First-principles data

1. ScF₃ (space group Pm3̄m, #221), bromine on the fluorine site (BrF), 1 in 24: M06-SX calculated widest DOS gap near the Fermi level E_F 6.649 eV, calculated gap between the highest occupied and lowest unoccupied levels 6.649 eV
2. TiCr2Mn (space group F-43m), neutral Cr-on-Ti antisite, 32-atom cell: vdW-DF2 average DOS within approximately ±0.4 eV of the Fermi level 0.702 states/eV per atom
3. SnGe₅ (space group P3̄m1, #164): LDA average DOS within approximately ±0.4 eV of the Fermi level 0.135 states/eV per atom
4. SnRhLu (space group P6̄2m, #189), (101̄0) surface plane, 6.5 Å film: PET-OMat-S (machine-learned potential) surface energy γ 1.23 J/m²
5. NbTaHf (space group P3m1, #156): PBEsol bulk modulus 158 GPa
6. SnO2 (space group P-3m1), sheet, 3 layers: r2SCAN ionization potential 8.64 eV; vs lab value: SnO2 (P42/mnm): ionisation energy = 7.9 eV
7. Zn₃Hg₂Se₄Te (space group R3m, #160), neutral antisite zinc on the tellurium sublattice (ZnTe), 40-atom cell: HSE06 calculated widest DOS gap near the Fermi level E_F 0.542 eV, calculated gap between the highest occupied and lowest unoccupied levels 0.000 eV
8. Pb₂GeBr₆ (space group P3̄1m, #162), neutral argon in an interstitial position (Arᵢ), 27-atom cell, from the pure elements: LDA (remark: doubtful: it includes the strain energy of another functional's geometry) defect formation enthalpy ΔH_f 0.56 eV
9. Ni₂CeSi₂ (space group I4/mmm, #139), (100) surface plane, 4.0 Å film: HISS average DOS within approximately ±0.2 eV of the Fermi level 0.969 states/eV per atom
10. MgPb4S5 (space group C2/m), Sb substituting for Pb (site 1 of 2), 1 in 12: PBEsol substitutional energy 1.21 eV
11. Zn₄Cd₂S₃Te₃ (space group P3m1, #156), silver on the cadmium site (AgCd) (next to 3 S and 1 Te), 1 in 8: optPBE-vdW (remark: doubtful) total spin moment m_s of the cell 0.378 μ_B, largest on-site spin moment 0.057 μ_B
12. Ni3Fe (space group Cm), neutral C interstitial, 32-atom cell, Ni-rich: LDA (remark: doubtful: it includes the strain energy of another functional's geometry) defect formation enthalpy ΔH_f 0.26 eV
13. Al₂Ga₄PAs₅ (space group R3, #146): r2SCAN cell parameter a 6.879 Å, lattice constant c 19.64 Å
14. Sn₂Pt₃ (space group Cmcm, #63), neutral tin vacancy (VSn) (8-fold site), 30-atom cell, Pt-rich: optB88-vdW (remark: doubtful: it includes the strain energy of another functional's geometry) defect formation enthalpy ΔH_f 1.20 eV
15. SnPdPt₆ (space group P4/mmm, #123), neutral antisite tin on the palladium sublattice (SnPd), 32-atom cell: r2SCAN average DOS within approximately ±0.4 eV of the Fermi level 0.892 states/eV per atom
16. Fe7Si (space group I4/mmm), (100) surface, 5.9 Å film: r2SCAN net magnetic moment μ 2.22 μ_B/atom
17. AlGa₅P₂Sb₄ (space group P3m1, #156), indium on the aluminum site (InAl), 1 in 4: HISS calculated gap between the highest occupied and lowest unoccupied levels 0.160 eV
18. GaLiSi₂O₆ (space group C2/c, #15), (001) surface plane, 7.4 Å film: r²SCAN+D4 E_vac − E_CBM 3.66 eV
19. Mo3VS6Se2 (space group P-6m2), Sb substituting for Mo (site 2 of 2), 1 in 9: r²SCAN+rVV10 (remark: doubtful: the moment doesn't fit the electron count, so bands are partly filled on this k-mesh) calculated gap between the highest occupied and lowest unoccupied levels 0.000 eV
20. Zn₄Cd₂Mg₂Te₅Se₃ (space group Pm, #6): HSE06 formation energy from the elements -0.78 eV atom⁻¹
21. BeO₂ (space group Pa3̄, #205): MS2 calculated E_gap 5.37 eV
22. InNi₂TiZrSb (space group Fdd2, #43): HSE06 ρ_calc 7.604 g/cm^3, mean nearest-neighbor separation 2.556 Å, cell parameter a 8.465 Å, lattice constant b 8.485 Å, lattice constant c 11.99 Å, average nearest-neighbor distance around Ti (CN = 4) 2.567 Å
23. Ga₂In₃As₃Sb₂ (space group Imm2, #44), (100) surface plane, 6.5 Å film: r2SCAN E_vac − E_CBM 4.55 eV
24. Ge₅Si₇ (space group P2, #3), neutral lithium in an interstitial position (Liᵢ), 48-atom cell, Ge-rich: WC (remark: doubtful: it includes the strain energy of another functional's geometry) defect formation enthalpy ΔH_f 0.09 eV